Relaxed structures from a DFT study of the aqueous cleavage of the Ge-Cl bond of Ge(OH)3-Cl by HF with H3O⁺; 3 further explicit waters, its parts already together

They can include metastable forms and fragments. Learned potentials proposed many of the starting structures.

The reactants' complex (1 Cl, 1 F, 1 Ge, 13 H and 7 O atoms, charge +1, singlet), relaxed in B3LYP-D4 in a continuum of water:
23
pbc="F F F"
O 2.28 -0.001 -0.653
Ge 2.203 0.167 1.114
O 1.47 1.662 1.675
O 1.254 -1.289 1.53
Cl 4.165 0.097 1.991
F -1.06 2.08 -1.749
O 0.025 0.017 -2.241
O -1.307 -0.906 1.043
O -1.765 -1.881 -1.323
O -1.156 1.647 0.875
H 2.819 0.687 -1.081
H 0.515 1.723 1.407
H 1.345 -1.565 2.459
H -0.58 1.17 -1.983
H -1.54 -2.823 -1.41
H 0.812 -0.052 -1.648
H -0.583 -0.713 -1.976
H -0.348 -1.143 1.243
H -1.327 0.12 0.97
H -1.533 -1.299 0.134
H -2.673 -1.797 -1.658
H -1.813 2.177 1.353
H -1.201 1.921 -0.074
